Simulation summary

Sc₅PSe₄ (space group I4/m, #87) was studied in HSE06 hybrid DFT, where its density of states N(E) averaged over approximately EF ± 0.2 eV equals 0.304 states/eV per atom.
CdPbZr₄C₂ (space group P6̄m2, #187) was studied in LDA (VWN), where its density of states N(E) averaged over approximately EF ± 0.2 eV equals 0.520 states/eV per atom.
Ga₂Mo₂C (space group P6₃/mmc, #194) was studied in optPBE-vdW, where its density of states N(E) averaged over approximately EF ± 0.2 eV equals 0.439 states/eV per atom.
Within DFT (PBEsol), InV₃N (space group Pm3̄m, #221) is found to have a density of states N(E) averaged over approximately EF ± 0.2 eV of 1.477 states/eV per atom.